the gas-phase dissociative electron attachment e⁻ + RuH2(CO)4 → RuH(CO)4⁻ + H by r2SCAN-D4//ωB97X-D3(BJ) (remark: not checked against measurements) → reaction threshold energy from thermochemistry at 0 K 0.25 eV
BH3 adsorbed on Rh(111) by r2SCAN+rVV10//rev-vdW-DF2 (remark: the same calculation in rev-vdW-DF2 missed its lab check on binding energies; the slab's lower magnetic state isn't used) → ΔG of adsorption at 200 °C and a pressure of 10 Pa, harmonic adsorbate model -1.90 eV, ΔG of adsorption at 300 °C and a pressure of 10 Pa, harmonic adsorbate model -1.65 eV, ΔG of adsorption at 400 °C and a pressure of 10 Pa, harmonic adsorbate model -1.41 eV
dried amorphous SiO2 substrate with exposed, strained silicon sites and 1.4 × 10¹⁴ free OH groups per cm², surface Si atom (bonded to 3 O, and to C of the adsorbate; 1.4 Å below the adsorbate-free surface's top heavy atom) beside reacted AlMe3 (split into C2H6Al (on O) and CH3 (on Si)), surface coverage 0.69 nm⁻² by r2SCAN ΔSCF on r2SCAN+rVV10 geometries (remark: its lab check passed, but had no case like this; one small patch, and a learned potential made the glass; the surface is metastable, as it has a lower form; other products may be lower) → Si 2p3/2 XPS binding energy referred to the vacuum level of the surface before adsorption and calibrated to a single measured peak 108.67 eV, XPS chemical shift of Si 2p3/2 from the substrate component -0.14 eV, initial-state component of the Si 2p3/2 binding energy shift with respect to the substrate line -0.02 eV, relaxation contribution to the Si 2p3/2 chemical shift with respect to the substrate peak -0.12 eV
substrate-free ZrO2 film 8 cation layers thick, cut parallel to the (011) plane of the monoclinic P21/c crystal, 38 Å² surface cell with 1 O chemisorbed on each side of the slab in a peroxide configuration by LDA on r2SCAN+rVV10 geometries (remark: not checked against measurements) → surface energy σ (mean of both faces, relative to the crystal and free O2 at 0 K) 1.6 J/m2, excess energy over the bulk monoclinic (P21/c) polymorph and free O2 molecules at 0 K 474.9 meV per cation, energy change on O2 uptake by the bare film to form peroxide, per oxygen atom added (negative if favored) -0.200 eV, absolute vacuum-level difference between the two surfaces 0.01 eV
ligand-exchange equilibrium [Ga(H2O)6]³⁺ + C3H5O3⁻ ⇄ [Ga(C3H5O3)(H2O)4]²⁺ + 2 H2O in aqueous medium, ligand, in any protonation state: L-lactate by PBE0-D3(BJ)/SMD//B3LYP-D4 with 12 explicit outer waters (remark: the same calculation in ωB97M-V/SMD missed its lab check; the method's mean absolute error on like measurements is 2.2 log units) → base-10 logarithm of the binding constant K at 25 °C 8.1
hydroxylated monoclinic HfO2(-111), with 2.3 terminal OH and 2.3 bridging OH per nm², N atom (bonded to H, C and Si, and to Hf of the surface; one of 2 alike) of intact adsorbed SiH2(NHtBu)2, coverage 0.76 per nm² by r2SCAN ΔSCF on r2SCAN+rVV10 geometries (remark: not checked against measurements) → core-level N 1s binding-energy shift (relative to N bonded to H, C and Si in gaseous SiH2(NHtBu)2) -0.87 eV, initial-state part of the N 1s shift (relative to N bonded to H, C and Si in gaseous SiH2(NHtBu)2) 0.62 eV, final-state (screening) part of the N 1s shift (relative to N bonded to H, C and Si in gaseous SiH2(NHtBu)2) -1.49 eV
an isolated pair of neutral Si and W atoms, lowest electronic state found, head-on collision, by centre-of-mass energy by scalar-relativistic Hartree-Fock (remark: not checked against measurements) → distance of closest approach at 300 eV 0.800 Å, distance of closest approach at 1000 eV 0.563 Å, distance of closest approach at 3000 eV 0.3937 Å
CH2CCHC* dissociation to CH2CCC* + H* on the CoSi(100) surface exposing both Co and Si by r2SCAN+rVV10//rev-vdW-DF2 (remark: the same calculation in rev-vdW-DF2 missed its lab check; the slab's lower magnetic state isn't used) → forward activation barrier from the adsorbed reactant 1.14 eV
amorphous phase of Ta3N5, for a set of 5 structural models, each with 112 atoms by r2SCAN+rVV10 (remark: a learned potential made the glass) → density 10.25 g/cm³
amorphous InGaZnO_x (In/Ga/Zn molar ratio 3/1/2), O atom (bonded to 4 Zn; 3.00 Å from the defect) at interstitial H (charge -1; as a hydroxyl; nearest metals Zn at 2.4 Å, Zn at 2.4 Å, Zn at 2.5 Å, In at 2.8 Å and In at 2.9 Å) by LAK on r2SCAN geometries (remark: such values missed their lab check; a learned potential made the glass; metals trap two of the electrons, and in HSE06 such forms are almost never as stable as charge +1) → ¹⁷O quadrupolar coupling constant C_Q -1.41 MHz
CH3C(O)CHC(O)CHO adsorbate on Cu(111) by rev-vdW-DF2 → minimum adsorbate–surface O–Cu distance 1.99 Å, minimum adsorbate–surface C–Cu distance 2.16 Å, d_max(C-C) within the adsorbate 1.51 Å, longest C-O bond length in the adsorbate 1.34 Å
β-Si3N4(0001) with 6.0 OH and 6.0 NH per nm², reaction O-H* + MoCl5 → O-MoCl4* + HCl at a full inhibitor layer of (dimethylamino)trimethylsilane (bound by SiMe3(NMe2) + H* → SiC3H9* + C2H7N; 2.0 per nm²), less one molecule per cell,, 1.50 nm² cell by rev-vdW-DF2//r2SCAN+rVV10 (remark: not checked against measurements; from a constrained structure, not a true saddle; the slab has a lower form) → transition-state energy relative to the separated reactants -0.04 eV, activation energy E_a referenced to the adsorbed state 1.11 eV, ΔE_TS, inhibited minus uninhibited surface, each at its best site -0.26 eV